Q: What does PBEsol give for monoclinic titanium tantalum niobium oxide (Ti2TaNbO8) [Pm, monoclinic] ((100) plane strained biaxially by +1.6%)?
A: The E_strained − E_unstrained is 4.215 meV atom⁻¹ and the average in-plane stress (σ_xx + σ_yy)/2 (tensile > 0) is 3.963 GPa.

Task: estimate the PBEsol result for RbAgO [I4/mmm] (-1.5% biaxial strain in the (100) plane).
Answer: E_strained − E_unstrained 1.950 meV atom⁻¹ and average in-plane stress (σ_xx + σ_yy)/2 (tensile > 0) -0.822 GPa

Q: What does PBE+D4 give for B1 CsBr ((001) plane strained biaxially by -4.5%)?
A: The E_strained − E_unstrained is 23.79 meV atom⁻¹ and the average in-plane stress (σ_xx + σ_yy)/2 (tensile > 0) is -1.969 GPa.

Task: estimate the PBE result for a freestanding sheet of C (uniaxial strain ε_xx = -1.5%, x ∥ shortest lattice vector).
Answer: E_strained − E_unstrained 7.346 meV atom⁻¹ and σ_2D (uniaxial, tensile positive) -5.364 N/m